Simulation summary

- Li2SiSrTe4 [I222, no. 23]: DFT (r2SCAN) (remark: without LO-TO splitting) highest zone-center phonon 356 cm-1
- tetragonal perovskite NbO3Sr [I4/mcm, no. 140]: DFT (r2SCAN) density of states within about 0.4 eV of the Fermi level 0.261 states/eV per atom
- CoLa3Sn [Pm-3m, no. 221], under biaxial strain of -0.8% in the (111) plane: DFT (r2SCAN) volume 29 Å³/atom
- GaInO4Zn [R3m, no. 160], -1.5% [11-20] uniaxial strain: DFT (PBEsol) (remark: without LO-TO splitting) highest zone-center phonon 626 cm-1
- Ca2Fe2OS2F2 [I4/mmm]: PET-OMat-S (machine-learned potential) shear modulus (Hill average) 34.93 GPa, Young's modulus (Hill average) 90.24 GPa, elastic constant C11 161.8 GPa, elastic constant C12 66.15 GPa, elastic constant C13 38.01 GPa, elastic constant C33 85.92 GPa
- AgHg2InSe4 [I-42m, no. 121], under biaxial strain of -3% in the (001) plane: SCAN+rVV10 energy relative to the unstrained cell 6.685 meV/atom, mean in-plane stress, positive in tension -1.272 GPa
- MgO4Pb3 [P-43m, no. 215]: GAM (remark: doubtful: the cell is unstable against strain in DFT) elastic constant C11 82.33 GPa, elastic constant C12 59.29 GPa, elastic constant C44 -24.27 GPa
- CaMgO2 [Pmmn, no. 59], under biaxial strain of +0.8% in the (001) plane: DFT (PBEsol) static dielectric constant 33
- Mn3Pt [R-3m]: DFT (PBEsol) density 12.89 g/cm³, mean distance to the nearest neighbour 2.540 Å, mean distance from Pt to its 12 nearest neighbours 2.540 Å
- BaNi3Zn2 [P6/mmm, no. 191]: TM volume 16 Å³/atom
- WC-type BRu: DFT (r2SCAN) elastic constant C13 167.2 GPa, elastic constant C33 761.0 GPa, elastic constant C44 169.1 GPa, Poisson's ratio (Hill average) 0.252, longitudinal speed of sound in a polycrystal 7.941 km/s, transverse speed of sound in a polycrystal 4.572 km/s
- AuCuF6 [R-3, no. 148]: HISS calculated smallest direct gap 1.384 eV